Simulation summary

Compound & Case & Theory & Remark & Result \\
\hline
dissociation Si$_2$H$_6$* → SiH$_3$SiH$_2$* + H* on the mixed Ni/Si-terminated NiSi(111) surface precovered with 1.9 dmap per nm² & 1.54 nm² cell, dmap: 1-dimethylamino-2-propoxide & harmonic transition-state theory on r²SCAN+rVV10//rev-vdW-DF2 & the same calculation in rev-vdW-DF2 missed its lab check on clean surfaces' barriers; the layer rearranges into a lower form than its reference; the layer has a lower arrangement that the search missed; the surface itself rearranges & log₁₀(k_−1/s⁻¹), reverse step, per site with θ = 1 for each reacting adsorbate, T = 300 °C 2.3 \\
amorphous InGaZnO4 with 6.9 OH per nm² & band of the O-H stretch of OH bonded to Ga and Mo (one mode per cell) at the reacting site after the step O-H* + MoO2Cl2 → O-MoO2Cl* + HCl, 1.2 nm² cell & r²SCAN+rVV10 & one small patch, and a learned potential made the glass; the product may have lower forms & ⟨d⟩ of the stretching bonds 0.963 Å; longitudinal Cartesian force constant between the bonded atoms 49.2 eV/Å² \\
amorphous Ga-Zn oxide (Ga:Zn = 1:1) & Ga atom (bonded to 4 O; 3.32 Å from the defect) at an O vacancy with one H 2.5 Å away (charge -1; as H on metal; the missing O was bonded to 1 Ga and 2 Zn; the metals nearest to the vacant site are Ga at 1.6 Å, Zn at 1.7 Å, Zn at 2.2 Å, Ga at 2.9 Å and Ga at 3.3 Å) & LAK on r²SCAN geometries & such values missed their lab check; a learned potential made the glass; metals trap two of the electrons & ⁷¹Ga QCC (C_Q) -13.2 MHz \\
P21/c HfO$_2$ with 6.25% of the cations replaced by Si and 6.25% by Ti & no applied stress, one SQS realization with cell contents Hf$_{28}$Si$_2$Ti$_2$O$_{64}$ & r²SCAN+rVV10 & not checked against measurements; a more distorted form of the stress-free monoclinic phase is lower & shortest edge length of the pseudo-cubic unit cell 5.053 Å; b$_{pc}$ (a$_{pc}$ ≤ b$_{pc}$ ≤ c$_{pc}$) 5.088 Å; length of the longest pseudocubic cell edge 5.304 Å \\
first TS of the aqueous Sc(OH)F(H$_2$O)-NHSc(OH)$_2$(H$_2$O) + HCl reaction (Sc-N bond breaking, cluster model of ScN) & 3 further explicit waters, etchant at 1 mol/L, its parts already together, a path on which the metal first binds the new group; at this point: Sc-Cl forms & B3LYP-D4/C-PCM & - & r(Sc–N_leaving) 2.145 Å; imaginary-mode frequency ν$_i$ (magnitude) 80 cm^-1; length of the forming Sc–Cl bond 3.178 Å; ∠(forming bond, bond to LG) 74 degrees \\
pristine W(110) & C atom (bonded to 2 H and C, and to 2 W of the surface) of intact adsorbed C2H4, adsorbed at a surface density of 0.88 × 10¹⁴ per cm² & r²SCAN ΔSCF on r²SCAN+rVV10 geometries & not checked against measurements & vacuum-referenced C 1s binding-energy shift (work function of the adsorbate-free surface added) vs. gas-phase C$_2$H$_4$ (C bonded to 2 H and C) -1.83 eV; initial-state contribution to the C 1s core-level shift relative to C bonded to 2 H and C in gas-phase C$_2$H$_4$ (work function of the adsorbate-free surface added) 1.72 eV; final-state contribution ΔE$_{final}$ to the C 1s BE shift from C bonded to 2 H and C in gaseous C$_2$H$_4$ (vacuum-referenced by adding the adsorbate-free surface's work function) -3.55 eV \\
thermal ALD of Pt on Pt(111) from Pt(CH2CHCH2)2, then O2, then NH3 & doses: 10 Pa for 2 s then 100 Pa for 10 s then 100 Pa for 10 s, with 5 s purges & a mean-field microkinetic model on r²SCAN+rVV10//rev-vdW-DF2 (worse than guessing on published processes) & this model missed its lab check; the precursor already loosens a ligand as it lands; the model has no sink for the precursor's carbon, so any that stays limits growth; no growth of Pt, with solid C favoured; that may be false, as this functional puts deposition too far uphill & net growth per cycle of platinum at a deposition temperature of 100 °C 0.013 atoms/nm² \\
amorphous SiO$_2$ after drying, with 1.4 free OH/nm² and exposed, strained Si centers & N atom (in C2H6N; bonded to 2 C, and to Si of the surface) of reacted ZrCp(NMe2)3 (split into C9H17N2Zr (on O) and C2H6N (on Si)), adsorbed at a surface density of 0.69 × 10¹⁴ per cm² & HSE06 ΔSCF on r²SCAN+rVV10 geometries & not checked against measurements; one small patch, and a learned potential made the glass; the surface is metastable, as it has a lower form; other products may be lower & ΔE$_B$(N 1s) referenced to the mean of 3 N atoms bonded to 2 C and Zr in gas-phase CpZr(NMe2)3 1.41 eV \\
aminated m-HfO$_2$(001) surface with bridging NH$_2$ and bridging OH coverages of 3.8 and 3.8 nm⁻², respectively & surface Hf atom (bonded to 6 O; 1.7 Å below the adsorbate-free surface's top heavy atom) beside reacted Hf(NMe2)4 (turned into C8H25HfN4 (with H from the slab, on N and O)), adsorbed at a surface density of 0.95 × 10¹⁴ per cm² & PBEsol ΔSCF on r²SCAN+rVV10 geometries & its lab check passed, but had no case like this; the surface is metastable, as it has a lower form; its calibration, in a metal, may not carry over; other products may be lower; less sure for a transition metal in a compound & Hf 4f7/2 binding energy (referenced to the vacuum level of the adsorbate-free surface, calibrated to one measured line) 19.99 eV \\
MgO(100) surface without adsorbates & one impact of a neutral 50 eV Ar atom, perpendicular impact aimed 1.09 Å off a top O and 1.11 Å off a top Mg, slab held at 0 K, depths counted downward from the highest host atom, negative above it & r²SCAN molecular dynamics & the total energy wasn't well conserved; one trajectory, not a mean & potential energy change ΔV at 274.3 fs along the trajectory 17.69 eV; potential energy change ΔV at 358.3 fs along the trajectory 12.94 eV \\
Ge-Si bond breaking by H2O in the water-solvated Ge(SiH$_3$)(OH)$_2$-SiH$_3$ cluster model of SiGe & adduct-free direct route in pure H₂O, 6 explicit waters in addition to the reactants & ωB97M-V/C-PCM//B3LYP-D4 & this method missed its lab check & Gibbs free energy of the reactant complex relative to the separated reactants at 25 °C 6.5 kJ mol⁻¹; ΔG‡(TS1) from separated reactants for Ge–O formation, Ge–Si cleavage and H transfer at 25 °C 157.2 kJ mol⁻¹; ΔG(separated reactants → intermediate) at 25 °C, with the bond cleaved and a new substituent on the central atom 149.6 kJ mol⁻¹; Gibbs free energy of the product complex relative to the separated reactants at 25 °C -18.5 kJ mol⁻¹ \\
(110) face of hydroxylated rutile SnO$_2$ (terminal OH: 4.7 nm⁻², bridging OH: 4.7 nm⁻²) with 4.7 OH nm⁻² replaced by Br & cell area 1.29 nm² & rev-vdW-DF2//r²SCAN+rVV10 & sensitive to the slab's thickness & vacuum level offset between the modified and unmodified surfaces (modified minus unmodified), referenced to the bulk-like region of the slab 0.03 eV \\